Computed values

Co4Ir3Rh (space group P4mm, No. 99)
functional: optPBE-vdW
near-Fermi-level density of states (DOS, window half-width ≈ 0.2 eV): 1.348 states/eV per atom
spin polarization around the Fermi energy: -15.62 %
largest on-site spin moment: 1.710 μ_B

AgAl4Au3O8 (space group Imm2, No. 44)
functional: mBJ
calculated direct band gap: 1.180 eV

CuMnRbTe2 (space group I-4m2, No. 119), +2.4% uniaxial deformation along [001]
functional: HSE06 hybrid DFT
largest on-site spin moment: 4.450 μ_B
total energy per atom referenced to zero strain: 1.381 meV/atom
applied uniaxial stress (σ > 0 for tension): 0.681 GPa

CoIrSc4 (space group P4/mmm, No. 123)
functional: optPBE-vdW
V/N: 19.7 Å³ per atom